Q: What does r2SCAN+rVV10 give for tetragonal Ba2SrPt4Sb3 (P-4m2)?
A: The mean Bader basin volume (Ba) is 26.1 Å³, the mean Bader basin volume (Sr) is 17.6 Å³, the mean Bader basin volume (Pt) is 26.9 Å³ and the mean Bader basin volume (Sb) is 24.6 Å³.

Task: estimate the r2SCAN result for tetragonal Ca5Pd2Au (I4/mcm).
Answer: mean Bader basin volume (Ca) 16.6 Å³, mean Bader basin volume (Pd) 36.9 Å³ and mean Bader basin volume (Au) 54.0 Å³

Q: What does r2SCAN give for HfZr3Zn4 (P4/mmm)?
A: The mean Bader basin volume (Hf) is 16.7 Å³, the mean Bader basin volume (Zr) is 16.8 Å³ and the mean Bader basin volume (Zn) is 19.5 Å³.

Task: estimate the r2SCAN+rVV10 result for tetragonal HgGaAlTe4 (I-4).
Answer: mean Bader basin volume (Hg) 28.7 Å³, mean Bader basin volume (Ga) 18.1 Å³, mean Bader basin volume (Al) 8.6 Å³ and mean Bader basin volume (Te) 42.2 Å³

Q: What does r2SCAN give for triclinic Rb3Y(IO3)6 (P-1)?
A: The mean Bader basin volume (Rb) is 26.2 Å³, the mean Bader basin volume (Y) is 12.7 Å³, the mean Bader basin volume (I) is 16.5 Å³ and the mean Bader basin volume (O) is 17.1 Å³.

Q: What does r2SCAN give for hexagonal Sc2MnRu3 (P6_3/mmc)?
A: The mean Bader basin volume (Sc) is 10.9 Å³, the mean Bader basin volume (Mn) is 13.4 Å³ and the mean Bader basin volume (Ru) is 20.4 Å³.

Q: What does r2SCAN give for ScRuGa5 (P4/mmm)?
A: The mean Bader basin volume (Sc) is 11.3 Å³, the mean Bader basin volume (Ru) is 19.3 Å³ and the mean Bader basin volume (Ga) is 17.5 Å³.

Q: What does r2SCAN give for Y2Cu3Al (P63/mmc)?
A: The mean Bader basin volume (Y) is 16.1 Å³, the mean Bader basin volume (Cu) is 19.2 Å³ and the mean Bader basin volume (Al) is 15.3 Å³.

Task: estimate the r2SCAN result for orthorhombic MnNi6Rh5 (Immm).
Answer: mean Bader basin volume (Mn) 10.2 Å³, mean Bader basin volume (Ni) 10.9 Å³ and mean Bader basin volume (Rh) 14.7 Å³

Q: What does r2SCAN give for NiPS (P213)?
A: The mean Bader basin volume (Ni) is 10.3 Å³, the mean Bader basin volume (P) is 15.0 Å³ and the mean Bader basin volume (S) is 17.2 Å³.

Q: What does r2SCAN+rVV10 give for monoclinic TlAuPSe2S (C2/m)?
A: The mean Bader basin volume (Tl) is 29.2 Å³, the mean Bader basin volume (Au) is 25.5 Å³, the mean Bader basin volume (P) is 13.1 Å³, the mean Bader basin volume (Se) is 27.9 Å³ and the mean Bader basin volume (S) is 28.2 Å³.

Q: What does r2SCAN give for monoclinic Ba3Ir2Sn4 (C2/m)?
A: The mean Bader basin volume (Ba) is 29.0 Å³, the mean Bader basin volume (Ir) is 27.6 Å³ and the mean Bader basin volume (Sn) is 32.4 Å³.

Task: estimate the r2SCAN result for TaAgAu2 (R3m).
Answer: mean Bader basin volume (Ta) 15.2 Å³, mean Bader basin volume (Ag) 16.9 Å³ and mean Bader basin volume (Au) 19.1 Å³

Q: What does r2SCAN give for cubic Cu6FeGeS8 (F-43m)?
A: The mean Bader basin volume (Cu) is 13.0 Å³, the mean Bader basin volume (Fe) is 11.7 Å³, the mean Bader basin volume (Ge) is 13.2 Å³ and the mean Bader basin volume (S) is 22.7 Å³.

Task: estimate the r2SCAN+rVV10 result for orthorhombic Fr3PaSe4 (Cmmm).
Answer: mean Bader basin volume (Fr) 45.6 Å³, mean Bader basin volume (Pa) 21.1 Å³ and mean Bader basin volume (Se) 40.5 Å³

Task: estimate the r2SCAN result for monoclinic TlH2Cl3 (C2/c).
Answer: mean Bader basin volume (Tl) 32.4 Å³, mean Bader basin volume (H) 3.1 Å³ and mean Bader basin volume (Cl) 32.7 Å³